Q: What does ωB97M-V//r2SCAN+rVV10 give for the etch step (*Si)2(*SiH)SiH + HF(g) → (*Si)2SiHF + *SiH2 (HF breaking the Si-Si dimer bond) on silicon (100)-(2×1) with a single hydrogen on each dimer atom (periodic surface cell, 1.18 nm² in area) (remark: not checked against measurements)?
A: The adsorption energy before reaction (negative if bound) is -0.21 eV and the energy of the product relative to the separated reactants is -1.29 eV.